Simulation summary

Be3CdS3Se (R3m, rhombohedral)
functional: BEEF-vdW
energy of formation: -0.8 eV per atom

AgAuCuSbS4 (P222, orthorhombic)
functional: PET-MAD-S 1.6 (machine-learned potential)
energy of formation: 0.1 eV per atom

PrAgGa2Al (I-4m2, tetragonal)
functional: r²SCAN
energy of formation: -0.6 eV per atom

Pt3PdSi2 (Cm, monoclinic)
functional: r²SCAN
energy of formation: -0.7 eV per atom

Ti2S2SeTe (P3m1, trigonal)
functional: HSE06
remark: doubtful: it includes the strain energy of another functional's geometry
energy of formation: -1.2 eV per atom

IrRhZnSn (F-43m, cubic)
functional: r2SCAN+rVV10+SOC
energy of formation: -0.3 eV per atom

CaCu2GaGe (I4mm, tetragonal)
functional: r2SCAN+D3(BJ)
energy of formation: -0.4 eV per atom

Mg2Cd2Zn2SeS5 (P1, triclinic)
functional: r²SCAN
energy of formation: -1.1 eV per atom

manganese germanium nitride (MnGeN2) (P6_3/mmc, hexagonal)
functional: PBEsol
energy of formation: 0.0 eV per atom

Sr2AgZn (P4/mmm, tetragonal)
functional: LDA
energy of formation: -0.2 eV per atom

K3Ag3Sb2 (R-3m, rhombohedral)
functional: r2SCAN+SOC
energy of formation: -0.4 eV per atom

ordered Hf0.5Zr0.5Hg (P4mm, tetragonal)
functional: HSE06
energy of formation: -0.1 eV per atom

BaSiSe3 (C2/m, monoclinic)
functional: SevenNet-0+D3(BJ) (machine-learned potential)
energy of formation: -1.2 eV per atom

VWTi2Si4 (Pmm2, orthorhombic)
functional: HSE06
remark: doubtful: it includes the strain energy of another functional's geometry
energy of formation: -0.3 eV per atom

ordered CaSe0.5Te0.5 (R-3m, rhombohedral)
functional: RPA@r2SCAN
energy of formation: -2.1 eV per atom

Zn5SnSi (P4/mmm, tetragonal)
functional: PBEsol
energy of formation: 0.2 eV per atom